Simulation summary

Task: estimate the DFT (r2SCAN) result for MnInAlS4 (I-4).
Answer: elastic constant (C11) 54.2 GPa, elastic constant (C12) 32.6 GPa, elastic constant (C13) 30.1 GPa, elastic constant (C33) 58.2 GPa, elastic constant (C44) 28.4 GPa and elastic constant (C66) 31.2 GPa